Calculated properties

r2SCAN meta-GGA run on WMoSi2 (No. 99), neutral antisite Mo on the W sublattice (Mo_W), 32-atom supercell, referenced to the pure elements finished: defect formation energy = -0.30 eV
r2SCAN meta-GGA run on GeSi2 (No. 10), Al incorporated on the Si sublattice (Al_Si) (next to 2 Ge and 2 Si), sublattice concentration 1/16 finished: lattice constant a = 6.748 Å, lattice constant b = 3.903 Å, lattice constant c = 9.640 Å, mean distance from the doped site to its 4 nearest neighbours = 2.434 Å, change in volume per atom = 1.085 %
r2SCAN meta-GGA run on Ti4NiAg (P4/mmm) finished: elastic constant C33 = 162.4 GPa, elastic constant C44 = 76.95 GPa, Poisson's ratio (Hill average) = 0.317, longitudinal speed of sound in a polycrystal = 5.764 km/s, transverse speed of sound in a polycrystal = 2.986 km/s, elastic Debye temperature = 396.8 K
HISS run on Bi2Sb2Se3Te3, free-standing 2D crystal finished: electron affinity = 4.90 eV
HSE06 hybrid DFT run on KYIn2Cl6 (R3), Ti substituting for Y, 1 in 4 (remark: doubtful: it includes the strain energy of another functional's geometry) finished: substitution energy = 2.75 eV
HSE06 hybrid DFT run on Ga4AlP3As2 (No. 160) finished: energy of formation = -0.53 eV per atom
r2SCAN+D3(BJ) run on HfZrVS6 (R3) finished: density of states within about 0.2 eV of the Fermi level = 0.378 states/eV per atom, spin polarisation near the Fermi level = 93.36 %, largest spin moment on one atom = 1.178 μB
r2SCAN+rVV10 run on spinel nickel germanate finished: computed widest gap near the Fermi level = 2.169 eV, computed gap between filled and empty levels = 2.169 eV